First-principles data

When NbV3O8 in P2/m is calculated with PET-OMat-S (machine-learned potential), the bulk modulus is 188 GPa. When Pt4YB in P6/mmm, #191 is calculated with optB88-vdW (remark: doubtful: it includes the strain energy of another functional's geometry), the formation energy is -0.8 eV/atom. We ran PBE+D3(BJ) on ZrSnS4 in P-3m1 (on the lattice of ZrSnSe4) and found that its elastic constant C33 is 8.62 GPa and its elastic constant C44 is 5.84 GPa. We ran PBE on ordered Sn0.2Si0.8C in R3m, #160 (remark: doubtful: it includes the strain energy of another functional's geometry) and found that its formation energy is 0.1 eV/atom.